Calculated properties

At the DFT-PBE level, Co2Ni2GeSi3 in No. 6 shows a formation energy from the elements of -0.4 eV atom⁻¹.
According to DFT-PBEsol, NaAg2BiTe4 in No. 121 has a formation energy from the elements of -0.1 eV atom⁻¹.
At the MACE-MPA-0+D3(BJ) (machine-learned potential) level, Ga6P3As2Sb in No. 1 shows a formation energy from the elements of -0.3 eV atom⁻¹.
According to DFT-r2SCAN, ordered W0.25Mo0.75S2 in No. 25 (remark: doubtful: it includes the strain energy of another functional's geometry) has a formation energy from the elements of -1.0 eV atom⁻¹.